DFT results

| Crystal | Theory | Remark | Result |
|---|---|---|---|
| InAs0.875P0.125/InAs0.6875P0.25Sb0.0625 on GaSb(110) | HSE06+SOC | - | band offset CBM(InAs0.6875P0.25Sb0.0625) − CBM(InAs0.875P0.125) 0.050 eV; band offset VBM(InAs0.875P0.125) − VBM(InAs0.6875P0.25Sb0.0625) -0.035 eV; calculated bandgap of InAs0.875P0.125 0.323 eV; calculated bandgap of InAs0.6875P0.25Sb0.0625 0.337 eV |
| In0.875Al0.125P0.25Sb0.75/MgSe0.25Te0.75 on CdSe0.5625Te0.4375(110) | HSE06+SOC | this method failed a lab check: barrier for electrons | band offset CBM(MgSe0.25Te0.75) − CBM(In0.875Al0.125P0.25Sb0.75) 0.992 eV |
| Ga0.5625Al0.4375As/Ge on GaAs(110) | HSE06+SOC | this method failed a lab check: barrier for electrons | band offset CBM(Ge) − CBM(Al0.4375Ga0.5625As) -0.335 eV |
| Al0.75In0.25N/AlN on GaN(0001) | HSE06+SOC | - | band offset CBM(AlN) − CBM(In0.25Al0.75N) 1.260 eV; calculated bandgap of Al0.75In0.25N 3.569 eV; calculated bandgap of AlN 5.080 eV |
| Ga0.125In0.875P/GaP0.375As0.625 on Al0.1875Ga0.8125As(001) | HSE06+SOC | - | band offset CBM(GaAs0.625P0.375) − CBM(In0.875Ga0.125P) 0.325 eV; band offset VBM(In0.875Ga0.125P) − VBM(GaAs0.625P0.375) -0.220 eV; calculated bandgap of Ga0.125In0.875P 1.492 eV; calculated bandgap of GaP0.375As0.625 1.597 eV |
| Ge/In0.4375Al0.125Ga0.4375P on GaAs(110) | HSE06+SOC | this method failed a lab check: barrier for electrons | band offset CBM(In0.4375Al0.125Ga0.4375P) − CBM(Ge) 0.316 eV |
| GaSb0.5As0.5/AlSb0.4375As0.5625 on InP(110) | HSE06+SOC | - | band offset CBM(AlAs0.5625Sb0.4375) − CBM(GaAs0.5Sb0.5) 0.336 eV; band offset VBM(GaAs0.5Sb0.5) − VBM(AlAs0.5625Sb0.4375) 0.503 eV; calculated bandgap of GaSb0.5As0.5 0.726 eV; calculated bandgap of AlSb0.4375As0.5625 1.565 eV |
| Mg0.5Hg0.5Te/Mg0.875Hg0.125Te on CdTe(001) | HSE06+SOC | - | band offset CBM(Hg0.125Mg0.875Te) − CBM(Hg0.5Mg0.5Te) 0.884 eV; band offset VBM(Hg0.5Mg0.5Te) − VBM(Hg0.125Mg0.875Te) 0.408 eV; calculated bandgap of Mg0.5Hg0.5Te 1.164 eV; calculated bandgap of Mg0.875Hg0.125Te 2.456 eV |
| GaP/Al0.875In0.125P on GaP(001) | HSE06+SOC | - | band offset CBM(In0.125Al0.875P) − CBM(GaP) -0.538 eV; band offset VBM(GaP) − VBM(In0.125Al0.875P) 0.414 eV; calculated bandgap of GaP 2.218 eV; calculated bandgap of Al0.875In0.125P 2.093 eV |
| Zn0.4375Cd0.5625S0.25Te0.75/CdSe on GaSb(001) | HSE06+SOC | - | band offset CBM(CdSe) − CBM(Zn0.4375Cd0.5625S0.25Te0.75) -0.578 eV; band offset VBM(Zn0.4375Cd0.5625S0.25Te0.75) − VBM(CdSe) 0.632 eV; calculated bandgap of Zn0.4375Cd0.5625S0.25Te0.75 1.334 eV; calculated bandgap of CdSe 1.388 eV |
| Al0.0625Ga0.9375As/In0.375Al0.625As0.5P0.5 on GaAs(001) | HSE06+SOC | - | band offset CBM(In0.375Al0.625As0.5P0.5) − CBM(Al0.0625Ga0.9375As) 0.174 eV; band offset VBM(Al0.0625Ga0.9375As) − VBM(In0.375Al0.625As0.5P0.5) 0.454 eV; calculated bandgap of Al0.0625Ga0.9375As 1.373 eV; calculated bandgap of In0.375Al0.625As0.5P0.5 2.001 eV |
| In0.0625Al0.625Ga0.3125Sb/GaSb on GaSb(001) | HSE06+SOC | - | band offset CBM(GaSb) − CBM(In0.0625Al0.625Ga0.3125Sb) -0.437 eV; band offset VBM(In0.0625Al0.625Ga0.3125Sb) − VBM(GaSb) -0.249 eV; calculated bandgap of In0.0625Al0.625Ga0.3125Sb 1.276 eV; calculated bandgap of GaSb 0.589 eV |